## the gas-phase ion-pair formation e⁻ + Fe(allyl) → Fe⁺ + allyl⁻ + e⁻
B2GP-PLYP-D3(BJ)//ωB97X-D3(BJ) results
remark: not checked against measurements; a ground state's spin is unsure
thermochemical threshold energy at 0 K: 8.45 eV

## OH-terminated amorphous Al2O3 (7.2 OH nm⁻²), Mo(CO)6 adsorbed on a full inhibitor layer of methanesulfonic acid (bound by MeSO3H + OH* → CH3SO3* + H2O; 3.6 per nm²), less one molecule per cell,, A = 1.11 nm² per cell
HSE06-D3(BJ)//r2SCAN+rVV10 results
remark: not checked against measurements; one patch of a glass that a learned potential made; the slab has a lower form
molecular adsorption energy (negative if bound): -0.76 eV

## Cu(111) with a terrace Br coverage of 4.6 nm⁻², etch step *CuBr + *Br → CuBr2(g) (the Cu is an adatom, and takes Br from the terrace), surface area of 0.88 nm² per cell
transition-state theory on r2SCAN+rVV10 results
remark: not checked against measurements; the products lie above the transition state; the saddle may be that of another motion
log10 of the rate constant of crossing the barrier in s⁻¹ (25 °C): 11.0
log10 of the rate constant of crossing the barrier in s⁻¹ (250 °C): 11.7
log10 of the rate constant of crossing the barrier in s⁻¹ (600 °C): 12.0

## Ti(NH3)F3(a) → Ti(NH2)F3(a) + H(a) on TiN(100)-N/Ti
r2SCAN+rVV10//rev-vdW-DF2 results
remark: this method puts whole depositions too far uphill
reaction energy (each species adsorbed separately): -0.97 eV

## the gas-phase dissociation ZnEt(NHMe) → ZnEt + NHMe
r2SCAN-D4//ωB97X-D3(BJ) results
remark: not checked against measurements
bond dissociation energy at 0 K: 2.96 eV

## Mo (110), bare, MoO2Cl2 adsorbed on a full inhibitor layer of 3-hexyne (bound by hexyne → C6H9* + ½ H2; 3.3 per nm²), less one molecule per cell,, cell footprint 1.54 nm², gas pressure set to 10 Pa
transition-state theory on r2SCAN+rVV10 results
remark: not checked against measurements; with estimated vibrations
log10 of the equilibrium fractional coverage by the intact molecule, ignoring reactions (400 °C): 0.0

## Sr impurity replacing Hf at the 180° DW on (100) in the polar o-phase (Pca2_1) of HfO2, defect at (0, 0, 0) of the nonpolar prototype cell, charge state -2, one per 51 Å² of a wall that preserves the tetragonal pattern and polar-layer registry and moves with each O staying in its cation tetrahedron
r2SCAN on r2SCAN+rVV10 geometries results
remark: not checked against measurements; depends on the cell's width
barrier for the same area of wall without the defect: 0.321 eV

## aqueous cleavage of the Si-O bond of Si(OSiH3)(OH)2-OSiH3 (a cluster model of SiO2) by water (helped by acetic acid), 1 M etchant, 3 more waters treated explicitly, associative channel
B3LYP-D4/C-PCM results
remark: this method missed its lab check
Gibbs energy rise at 25 °C (between the two points that set ωB97M-V's barrier): 81.6 kJ/mol